Computed values

| formula | case | method | shortest bond distance around Ca at the energetically preferred domain-wall site [Å] | Bader charge of Ca at its most stable site at the domain wall [e] | shortest Ca bond length in the preferred domain [Å] | Bader atomic charge of Ca in the domain where it is most stable [e] |
|---|---|---|---|---|---|---|
| Ca_Al at the 180° domain wall parallel to (10-10) in hexagonal wurtzite AlN | zigzag inversion domain boundary (IDB*), charge state q = -1, one defect per 185 Å² of wall | r²SCAN+rVV10 | 2.17 | 1.41 | 2.19 | 1.41 |